Computed values

compound & space group & case & method & result \\
\hline
BeₓMn₁₋ₓSe (x = 0.5) & F4̄3m & disordered solid solution & r²SCAN & heat of mixing 52.8 meV atom⁻¹; interaction parameter Ω 0.423 eV per shared site; net spin magnetic moment per atom 0.00 μ_B/atom; relative volume deviation from Vegard's law 0.0 % \\
Ni0.625Zn0.375TiO3 & R-3 & random alloy & r2SCAN+U & heat of mixing 0.7 meV atom⁻¹; interaction parameter Ω 0.014 eV per shared site; net spin magnetic moment per atom 0.00 μ_B/atom \\
Cu2Hg0.25Co0.75GeS4 & I-42m & random alloy & r²SCAN & heat of mixing 3.5 meV atom⁻¹; interaction parameter Ω 0.148 eV per shared site; net spin magnetic moment per atom 0.00 μ_B/atom \\